| Compound | Space group | System | Theory | Result |
|---|---|---|---|---|
| Ba2IrPd3Sb4 | P-4m2, No. 115 | 193Ir Mössbauer spectrum | r2SCAN | iridium quadrupole splitting Δ 0.34 mm/s; Ir-site V_zz 2.24 ×10²¹ V/m²; Ir-site field-gradient asymmetry parameter 0.00 |
| AlIr2SbTa2 | I-42d, No. 122 | 193Ir Mössbauer spectrum | r2SCAN | iridium quadrupole splitting Δ -2.82 mm/s; Ir-site V_zz -16.5 ×10²¹ V/m²; Ir-site field-gradient asymmetry parameter 0.82 |
| Na3Cu2IrO6 | C2/m | 193Ir Mössbauer spectrum | r2SCAN | iridium quadrupole splitting Δ -2.46 mm/s; Ir-site V_zz -15.7 ×10²¹ V/m²; Ir-site field-gradient asymmetry parameter 0.28 |
| Au2F7Na | C2/c, No. 15 | 197Au Mössbauer spectrum | r2SCAN | gold quadrupole splitting Δ -2.52 mm/s; Au-site V_zz -22.3 ×10²¹ V/m²; Au-site field-gradient asymmetry parameter 0.64 |
| AuNiPdPt | P4mm, No. 99 | 197Au Mössbauer spectrum | r2SCAN | gold quadrupole splitting Δ 0.12 mm/s; Au-site V_zz 1.14 ×10²¹ V/m²; Au-site field-gradient asymmetry parameter 0.00 |
| Ca3Ir2Zn | R-3c, No. 167 | 193Ir Mössbauer spectrum | r2SCAN | iridium quadrupole splitting Δ -3.09 mm/s; Ir-site V_zz -20.0 ×10²¹ V/m²; Ir-site field-gradient asymmetry parameter 0.00 |
| Ge4IrPd3Y2 | P-4m2, No. 115 | 193Ir Mössbauer spectrum | r2SCAN | iridium quadrupole splitting Δ -1.54 mm/s; Ir-site V_zz -9.97 ×10²¹ V/m²; Ir-site field-gradient asymmetry parameter 0.00 |
| AuS6Y3 | P-1, No. 2 | 197Au Mössbauer spectrum | r2SCAN | gold quadrupole splitting Δ 1.91 mm/s; Au-site V_zz 17.9 ×10²¹ V/m²; Au-site field-gradient asymmetry parameter 0.18 |
| Ca2Ga4IrNi3 | P-4m2, No. 115 | 193Ir Mössbauer spectrum | r2SCAN | iridium quadrupole splitting Δ 2.40 mm/s; Ir-site V_zz 15.6 ×10²¹ V/m²; Ir-site field-gradient asymmetry parameter 0.00 |
| Au2Co3Ga8 | Cmmm, No. 65 | 197Au Mössbauer spectrum | r2SCAN | gold quadrupole splitting Δ -0.59 mm/s; Au-site V_zz -5.46 ×10²¹ V/m²; Au-site field-gradient asymmetry parameter 0.27 |
| Ge6Ir4Y | I-42m, No. 121 | 193Ir Mössbauer spectrum | r2SCAN | iridium quadrupole splitting Δ 1.51 mm/s; Ir-site V_zz 8.46 ×10²¹ V/m²; Ir-site field-gradient asymmetry parameter 1 |
| CaIrGe | P21/c | 193Ir Mössbauer spectrum | r2SCAN | iridium quadrupole splitting Δ 3.10 mm/s; Ir-site V_zz 18.0 ×10²¹ V/m²; Ir-site field-gradient asymmetry parameter 0.87 |
| BaGe2Ir | Cmcm, No. 63 | 193Ir Mössbauer spectrum | r2SCAN | iridium quadrupole splitting Δ -1.14 mm/s; Ir-site V_zz -6.51 ×10²¹ V/m²; Ir-site field-gradient asymmetry parameter 0.92 |
| BaAu2Sn2 | I4/mmm | 197Au Mössbauer spectrum | r2SCAN | gold quadrupole splitting Δ -0.83 mm/s; Au-site V_zz -7.82 ×10²¹ V/m²; Au-site field-gradient asymmetry parameter 0.00 |
| AuCa6Pd3 | P2_1/m, No. 11 | 197Au Mössbauer spectrum | r2SCAN | gold quadrupole splitting Δ 1.49 mm/s; Au-site V_zz 12.2 ×10²¹ V/m²; Au-site field-gradient asymmetry parameter 0.97 |
| AuHg2Na8 | C2/m, No. 12 | 197Au Mössbauer spectrum | r2SCAN | gold quadrupole splitting Δ 0.30 mm/s |
| Co2Ir2Rh | Cmmm, No. 65 | 193Ir Mössbauer spectrum | r2SCAN | iridium quadrupole splitting Δ -1.14 mm/s; Ir-site V_zz -6.87 ×10²¹ V/m²; Ir-site field-gradient asymmetry parameter 0.69 |
| AuS2Tl | P4/mbm, No. 127 | 197Au Mössbauer spectrum | r²SCAN+rVV10 | gold quadrupole splitting Δ 2.56 mm/s; Au-site V_zz 23.6 ×10²¹ V/m²; Au-site field-gradient asymmetry parameter 0.39 |
| C3Ca3IrN3 | P6_3/m, No. 176 | 193Ir Mössbauer spectrum | r2SCAN | iridium quadrupole splitting Δ 4.46 mm/s; Ir-site V_zz 28.9 ×10²¹ V/m²; Ir-site field-gradient asymmetry parameter 0.00 |
| AuInPt4 | P2_1/m, No. 11 | 197Au Mössbauer spectrum | r2SCAN | gold quadrupole splitting Δ 1.16 mm/s; Au-site V_zz 9.53 ×10²¹ V/m²; Au-site field-gradient asymmetry parameter 0.97 |
| IrPtTiZn | I-4m2, No. 119 | 193Ir Mössbauer spectrum | r2SCAN | iridium quadrupole splitting Δ 1.65 mm/s; Ir-site V_zz 10.7 ×10²¹ V/m²; Ir-site field-gradient asymmetry parameter 0.00 |
| SrYAuTe3 | Pnma | 197Au Mössbauer spectrum | r²SCAN+rVV10 | gold quadrupole splitting Δ -0.78 mm/s; Au-site V_zz -7.24 ×10²¹ V/m²; Au-site field-gradient asymmetry parameter 0.25 |
| AuCu3La4 | Pmm2, No. 25 | 197Au Mössbauer spectrum | r2SCAN | gold quadrupole splitting Δ 2.57 mm/s; Au-site V_zz 24.1 ×10²¹ V/m²; Au-site field-gradient asymmetry parameter 0.16 |
| SrPtAuBi2 | P21/m | 197Au Mössbauer spectrum | r²SCAN+rVV10 | gold quadrupole splitting Δ -0.61 mm/s; Au-site V_zz -5.35 ×10²¹ V/m²; Au-site field-gradient asymmetry parameter 0.71 |